Experimentally, the (110) surface of Fe (Im-3m) has a work function of 5 eV (single crystal, (110) face, clean surface). Within DFT-PBEsol, the (1 1 0) facet of α-elemental iron (3.9 Å slab) is found to have a workfunction of 5.0 eV.
In the lab, Pd (Fm-3m) shows a work function of 5.1 eV (clean surface in vacuum). The (0 0 1) facet of palladium (Pd) (space group Fm-3m, No. 225) (3.9 Å slab) was studied in rVV10, where its workfunction equals 5.4 eV.
The (1 0 0) facet of MoFeAs2 (space group Pmn21, No. 31) (8.4 Å slab) was studied in DFT-PBE, where its workfunction equals 4.5 eV.
The (010) surface of Pt2GeSi (space group Pmc21) (12.2 Å film) was studied in DFT-PBE, where its workfunction equals 4.6 eV.
Within DFT (LDA), the (11-20) surface of AlNbN2 (space group R-3m) (4.3 Å film) is found to have a workfunction of 4.2 eV.
Within DFT-PBEsol, the (110) surface of Ni2CuZn3 (space group P4/mmm) (5.7 Å film) is found to have a workfunction of 4.6 eV.
The (1 1 0) facet of CdAg2Li (space group Fm-3m, No. 225) (9.4 Å slab) was studied in PBE+D3, where its workfunction equals 3.9 eV.
The (10-10) facet of VTiC2 (space group R-3m, No. 166) (5.2 Å slab) was studied in DFT (LDA), where its workfunction equals 4.1 eV.
Within WC, the (0 1 0) facet of titanium monosilicide (TiSi) (space group Cmmm, No. 65) (12.6 Å slab) is found to have a workfunction of 3.6 eV.
The (1 0 0) facet of TiHfGe2Si2 (space group C2, No. 5) (6.5 Å slab) was studied in DFT-PBEsol, where its workfunction equals 4.2 eV.
The (11-20) facet of AgCoY2Sb2 (space group R3m, No. 160) (6.8 Å slab) was studied in WC, where its workfunction equals 3.4 eV.
The (11-20) facet of FeNi (space group P-6m2, No. 187) (7.4 Å slab) was studied in DFT-PBE, where its workfunction equals 4.3 eV.
Within DFT (LDA), the (1 1 0) facet of rock-salt cadmium monoxide (8.5 Å slab) is found to have a workfunction of 4.9 eV.
The (1 1 0) facet of C1b PtMnSb (11.0 Å slab) was studied in DFT-PBE, where its workfunction equals 4.5 eV.
Within DFT-PBEsol, the (1 1 0) facet of MoTiSi4 (space group F222, No. 22) (6.1 Å slab) is found to have a workfunction of 4.1 eV.
The (1 1 1) facet of auricupride (Cu3Au) (8.6 Å slab) was studied in DFT-PBE, where its workfunction equals 4.9 eV.
The (11-20) facet of PtLi2 (space group P6/mmm, No. 191) (12.5 Å slab) was studied in DFT-r2SCAN, where its workfunction equals 3.5 eV.
The (1 1 0) facet of Mo3W2 (space group C2/m, No. 12) (12.6 Å slab) was studied in DFT-PBE, where its workfunction equals 4.4 eV.
In experiments on PbS (Fm-3m), the work function is 4.8 eV. The (1 1 0) facet of rock-salt lead monosulfide (14.6 Å slab) was studied in DFT-PBEsol, where its workfunction equals 4.2 eV.
Within DFT (LDA), the (1 0 0) facet of Al4TaTi (space group P2/m, No. 10) (12.1 Å slab) is found to have a workfunction of 4.3 eV.
As measured, Ga (Cmce) has a work function of 4.36 eV. The (0001) surface of Ga (space group R-3m) (6.1 Å film) was studied in DFT-PBEsol (remark: doubtful), where its workfunction equals 4.1 eV.
The (1 1 0) facet of vanadium monoboride (VB) (space group Fm-3m, No. 225) (10.6 Å slab) was studied in DFT (LDA), where its workfunction equals 4.5 eV.
The (100) surface of Nb2CN (space group C2/m) (13.4 Å film) was studied in r2SCAN+rVV10, where its workfunction equals 3.5 eV.
The (1 0 0) facet of Si3CGe2 (space group Imm2, No. 44) (5.5 Å slab) was studied in DFT-PBE, where its workfunction equals 4.9 eV.
Within DFT-PBE, a 2D slab of GeGa2Te4 (remark: doubtful) is found to have a workfunction of 4.1 eV.
In the lab, HfN (Fm-3m) shows a work function of 3.7 eV. Within DFT-PBE, the (0 0 1) facet of δ-hafnium(III) nitride (13.6 Å slab) is found to have a workfunction of 2.3 eV.
Within DFT-PBEsol, a (10-10)-cut slab of Sn2CuAu (approximately 7 Å thick, with Ga on the outermost Sn sites) is found to have a workfunction of 4.3 eV.
The (111) surface of LuGa3 (space group Pm-3m) (7.2 Å film) was studied in DFT-r2SCAN, where its workfunction equals 4.2 eV.
A (10-10)-cut slab of CuSn (~11 Å thick) was studied in DFT (LDA), where its workfunction equals 4.6 eV.
The (111) surface of VPt3 (space group Pm-3m) (13.6 Å film) was studied in DFT-PBE, where its workfunction equals 5.2 eV.
The (0 1 0) facet of MoWGeSi3 (space group Amm2, No. 38) (9.1 Å slab) was studied in DFT-PBEsol, where its workfunction equals 4.4 eV.
Within DFT-PBE, the (1 1 0) facet of CuAl (space group P4/mmm, No. 123) (11.8 Å slab) is found to have a workfunction of 4.5 eV.